According to GGA-PBEsol, orthorhombic GdYGe2 (0 1 0) (Amm2) (4.3 Å slab) has a surface energy of 1.79 J/m2.
At the WC level, W (1 1 0) (6.7 Å slab) shows a work function of 4.92 eV. In experiments on it, the work function is 5 eV (single crystal, (110) face, thermionic emission).
According to PBE+D3(BJ), antifluorite Mg2Sn (1 1 0) (4.8 Å slab) (remark: doubtful: it includes the strain energy of another functional's geometry) has a surface energy of 0.77 J/m2.
At the LDA level, trigonal MoSiC2 (P3m1) shows a density of states within about 0.4 eV of the Fermi level of 0.345 states/eV per atom.
At the PW91 level, a lead-for-zirconium substitution (PbZr) (site 1 of 2) in tetragonal ordered Zr0.75Ti0.25N (P4/mmm) (doped at 1 in 12, biaxially strained by +0.75% in the (001) plane) (remark: doubtful: it includes the strain energy of another functional's geometry) shows a substitution energy of 7.27 eV.
According to GGA-PBEsol, ZnO (10-10) (8.4 Å slab) has a surface energy of 0.99 J/m2.
At the r²SCAN level, a carbon-for-nitrogen substitution (CN) in rhombohedral La2NP (R-3m) (biaxially strained by +1% in the (0001) plane ({111} in cubic notation), substituted fraction 1/7) shows a substitution energy of 3.36 eV.
According to LDA, a bismuth-for-tellurium substitution (BiTe) in tetragonal MgCd2ZnTe4 (I-4) (6.25% Bi doping) (remark: doubtful) has a calculated widest gap near the Fermi level of 0.699 eV.
According to PET-OMAD-S (machine-learned potential), orthorhombic Li4Ca4SbPAs2 (Fmm2) has a volume of 21.4 Å³/atom.
At the MS2 level, a neutral Al interstitial in Al2AsP (P3m1) (48-atom cell, from the pure elements) (remark: doubtful: it includes the strain energy of another functional's geometry) shows a formation energy of 4.03 eV.
At the PBEsol+D3(BJ) level, a neutral tellurium monovacancy (VTe) (site 5 of 5) in a sheet of Bi3SbSeTe5 (20-atom host supercell) (remark: doubtful) shows an electron affinity of 4.38 eV.
At the MACE-MPA-0 (machine-learned potential) level, the (001) surface of monoclinic Cr3Se4 (C2/m) (5.7 Å film) shows a surface energy of 0.64 J/m2.
According to GGA-PBEsol, rhombohedral RbLaS2 (11-20) (R-3m) (8.5 Å slab) has an ionization energy of 4.35 eV.
According to GGA-PBE, monoclinic ordered Mg0.5Zn0.5O (0 1 0) (C2/m) (7.6 Å slab) has a surface energy of 1.72 J/m2.
According to GGA-PBE, the (11-20) surface of NaLiAl2S4 (P3m1) (3.8 Å film) has an ionization energy of 6.09 eV.
According to optB88-vdW, rhombohedral ordered Hf0.4Ti0.6N (R-3m) has a density of states within about 0.4 eV of the Fermi level of 0.391 states/eV per atom.